[optB88-vdW] cubic lanthanum cadmium silicide La2CdSi [Fm-3m]: volume = 27.5 Å³/atom